Sr3PuRe2N8 [P-3m1, trigonal]; r²SCAN; splitting between the top valence band and the next same-spin band: 0.07 eV
Ag2HfF8 [P-3m1, trigonal]; r²SCAN; splitting between the top valence band and the next same-spin band: 0.00 eV
K2MgMnCl6 [R-3m]; r²SCAN+U+rVV10; splitting between the top valence band and the next same-spin band: 0.08 eV
C6H8N2NiO4S [Cmcm, orthorhombic]; r²SCAN+rVV10; splitting between the top valence band and the next same-spin band: 0.00 eV